Simulation summary

Crystal, Space group, Functional, Magnetic moment [μB per atom]
NaPt₂B₂, Fddd, DFT (PBE), 0.00
CuMg₄O₅, C2/m, r2SCAN+rVV10, 0.00
GdAu, Pnma, r2SCAN meta-GGA, 0.00
FeMoCl₆, P6̄2m, r2SCAN+U+rVV10, 0.00
CsK₂LaCl₆, Fm3̄m, r2SCAN+rVV10, 0.00
ordered CuSn₀.₅Si₀.₅S₂, P3₁21, r2SCAN+rVV10, 0.00
BaBi₂SnS₅, Cmcm, r2SCAN meta-GGA, 0.00
BiSbS₂F₂, P2₁, r2SCAN+D4, 0.00
CoFe₄GaO₈, P2/m, r2SCAN+U, 1.14
NbNI, R-3m, r2SCAN+rVV10, 0.00
UPd₂Si₂, I4/mmm, r2SCAN meta-GGA, 0.00
Li₂NiH₄, I4/mmm, r2SCAN meta-GGA, 0.00